Calculations on GeNi₆Zn (P4/mmm, no. 123) with BEEF-vdW yield a calculated band gap of 0.00 eV.
With DFT-HSE06, we obtain for a neutral O vacancy (site 3 of 3) in Ba₂LaO₆Ru (P-1, no. 2) (30-atom host supercell) (remark: not the ground state) a calculated gap between filled and empty levels of 0.219 eV, a net spin moment of the cell of 7 μB and a largest spin moment on one atom of 1.835 μB.
With r²SCAN+rVV10, we obtain for a neutral F vacancy (site 1 of 2) in F₆Li₂Pb (R3, no. 146) (36-atom host supercell) a net spin moment of the cell of 1 μB and a largest spin moment on one atom of 0.170 μB.
Calculations on the (100) surface of CsSrCl3 (P4/mbm) (7.8 Å film) with BLYP yield an ionization energy of 6.06 eV.
Calculations on L12 Cu₃Pd with r²SCAN+rVV10 yield a density of states within about 0.4 eV of the Fermi level of 0.353 states/eV per atom.
With DFT-r2SCAN, we obtain for a neutral Sc vacancy in In₃Sc₂Sr (P4/mmm, no. 123) (24-atom host supercell) a density of states within about 0.4 eV of the Fermi level of 0.613 states/eV per atom.
Calculations on AsIn₃S₃(010) surface (Cm, no. 8) (4.0 Å thick) with DFT-r2SCAN (remark: doubtful) yield an ionization energy of 6.00 eV.
With vdW-DF2, we obtain for a neutral Pd interstitial in Ba6PdAu2Ag (R3) (30-atom cell) a density of states within about 0.4 eV of the Fermi level of 0.675 states/eV per atom.
With DFT-PBEsol, we obtain for a neutral Zn vacancy (site 3 of 6) in MgSe₇Zn₆ (R3m, no. 160) (42-atom host supercell) a calculated widest gap near the Fermi level of 1.101 eV and a calculated gap between filled and empty levels of 0.000 eV.
Calculations on a substitutional Li impurity at the Sn site in Cd₃Se₄Sn (I-42m, no. 121) (1/4 substitution) with DFT-PBEsol yield a substitution energy of -2.02 eV.
With DFT-PBEsol, we obtain for InNiPdZn(110) surface (F-43m, no. 216) (6.5 Å thick) a surface energy of 1.20 J/m².
With DFT-r2SCAN, we obtain for a substitutional W impurity at the Sn site (10-fold site) in Pt₂Sn₃ (P6₃/mmc, no. 194) (x_W = 16.7%) a lattice constant a of 4.336 Å, a lattice constant c of 12.86 Å, a mean distance from the doped site to its 10 nearest neighbours of 2.954 Å and a change in volume per atom of -3.077 %.
Calculations on FeLa₂O₆Sn(11-20) surface (R-3, no. 148) (5.8 Å thick) with r²SCAN+rVV10 (remark: not the ground state) yield an electron affinity of 3.92 eV.
With DFT-r2SCAN, we obtain for a neutral Sn vacancy (site 1 of 3) in Sn3GeO8 (Pmmm) (24-atom cell, from the pure elements) a formation energy of 12.94 eV.
With DFT-r2SCAN, we obtain for the (11-20) surface of MnFeNi2 (R3m) (3.7 Å film) a magnetic moment of 2.14 μB per atom.
Calculations on In5Cl3I2 (C2/m) with GW (G₀W₀@PBEsol) yield a calculated band gap of 2.08 eV.